Computed values

tetragonal Cu2ZnI4 (No. 111) / DFT-LDA / min. optical phonon freq. at Γ (imag. as negative) 55.04 cm^-1
monoclinic Cd2MnI5Cl (No. 8), +1.5% uniaxial strain along [100] / DSH / calculated band-gap energy 4.0 eV
SrRuTeO6 (P312), at 20 GPa / DFT (PBEsol) / largest single-site spin moment (m_max) 1.178 μB
trigonal ordered Mg0.25Cd0.25Zn0.5Se (No. 156) / DFT (r2SCAN) / average electron effective mass 0.14 mₑ
trigonal ordered Cs1.5Na0.5Mo0.5W0.5O4 (No. 156), -1% biaxial strain in the (0001) plane / vdW-DF3-opt1 / total energy per atom referenced to zero strain 1.276 meV atom⁻¹ / average in-plane normal stress (+ tensile, − compressive) -0.740 GPa
tetrataenite (NiFe), +3% uniaxial strain along [100], other dimensions held / TPSS / density of states within about 0.2 eV of the Fermi energy 0.638 states/eV per atom / average vF 4.589 10⁵ m/s / electron spin polarization in an energy window around EF -49.73 % / largest single-site spin moment (m_max) 2.669 μB / uniaxial stress (tension positive) 10.84 GPa; vs measured: unstrained Fe0.5Ni0.5 (alloy, Fm-3m): ordered moment 2.54 μB (single crystal, for Fe, 300 K, disordered, neutron scattering)
monoclinic MgCdSnSe2S (No. 8) / DFT (r2SCAN) / cell volume per atom 23 Å³/atom
hexagonal V5WN6 (No. 189) / vdW-DF-cx (remark: doubtful: it includes the strain energy of another functional's geometry) / E_f -1.5 eV/atom
In3BN2P2 (P-4m2), -1.5% biaxial strain in the (001) plane / PET-OMAD-S (machine-learned potential) (remark: without LO-TO splitting) / highest Γ-point phonon frequency 647 cm^-1
trigonal Ba3Ti2SnO9 (No. 164) / DFT (PBEsol) / E_f -2.9 eV/atom
tiemannite (HgSe) / SCAN0 / calculated band-gap energy 0.5 eV; vs measured: band gap 0.0 eV (zero-gap material)
monoclinic TiW3 (No. 10) / r2SCAN+D3(BJ)-ATM / density of states within about 0.2 eV of the Fermi energy 0.848 states/eV per atom / average vF 4.182 10⁵ m/s / direction-averaged Drude plasma frequency 6.317 eV / orientation-averaged ρλ product 7.343 10⁻¹⁶ Ω m²